First-principles data

We ran PET-MAD-S 1.6 (machine-learned potential) on potassium tetrafluoroiodate (#140) and found that its formation energy from the elements is -2.07 eV/atom. We ran DFT (PBEsol) on a two-dimensional (2D) nanosheet of InYTe$_2$Cl$_2$ (biaxial in-plane strain ε = +1.2%) and found that its CBM effective mass is 0.77 m0. We ran DFT (PBE) on BiInCs$_2$BrCl$_5$ (#107) (uniaxial [001] strain of -0.75%) (remark: doubtful: the k-points may have missed a band edge, or a crossing of bands) and found that its CBM effective mass is 0.29 m0. When ZrCdY$_2$O$_6$ (#14) is calculated with HSE06@PBE, the calculated band gap is 3.45 eV. We ran DFT (LDA) on theta-Al2Cu (I4/mcm) and found that its formation energy from the elements is -0.19 eV/atom. In the lab, Al2Cu (I4/mcm) shows a formation enthalpy of -40.2 kJ/mol (θ). We ran PET-OMat-S (machine-learned potential) on GaVC2 (P3m1) and found that its formation energy from the elements is 0.40 eV/atom. When copper aluminum ditelluride (#122) (uniaxial [110] strain of -2.4%) is calculated with DFT (PBE), the E$_{strain}$ is 3.484 meV/atom and the σ (uniaxial, tension positive) is -1.639 GPa. When In$_4$ZnCdO$_8$ (#216) (uniaxial [001] strain of +0.75%) is calculated with DFT (r2SCAN), the CBM effective mass is 0.20 m0. When CdPbSeTe (#160) is calculated with revTPSS (remark: doubtful: the gap is so narrow that the bands may be inverted), the CBM effective mass is 0.18 m0. When ThNi2H2 (P6/mmm) is calculated with SevenNet-0 (machine-learned potential), the B$_0$ is 141 GPa. We ran DFT (PBEsol) on NbLiS$_3$ (#167) (remark: doubtful) and found that its density of electronic states g(E) within roughly 0.2 eV on either side of the Fermi level is 0.107 states/eV per atom. When TaTiO$_4$ (#31) ((100) in-plane biaxial strain of -2%) is calculated with PET-OMat-S (machine-learned potential), the E$_{strain}$ is 9.915 meV/atom and the avg. in-plane stress (+ = tension) is -7.096 GPa. We ran HSEsol on α-manganese sulfate (ferromagnetic (001) planes stacked antiferromagnetically) and found that its calculated smallest direct gap is 6.074 eV and its highest spin moment of any atom is 4.610 Bohr magnetons. Experimentally, MnSO4 (orthorhombic, Cmcm) has an ordered moment of 4.8 μB (for Mn, 4.2 K). When In$_4$PAs$_2$Sb (#38) is calculated with DFT (PBE), the calculated density is 5.194 g/cm^3, the mean distance to the closest neighbouring atom is 2.661 Å, the unit-cell edge length a is 8.816 Å, the b lattice parameter is 8.841 Å and the cell length c is 12.50 Å. When CdGaAlSe4 (I-4) is calculated with SevenNet-0 (machine-learned potential), the mean atomic volume is 26.9 Å³/atom. When CuMg$_2$O$_3$ (#71) (uniaxial [010] strain of -0.8%) is calculated with DFT (PBE), the density of electronic states g(E) within roughly 0.2 eV on either side of the Fermi level is 0.512 states/eV per atom, the spin polarization near the Fermi level is -62.06 %, the highest spin moment of any atom is 0.545 Bohr magnetons, the E$_{strain}$ is 0.482 meV/atom and the σ (uniaxial, tension positive) is -1.158 GPa.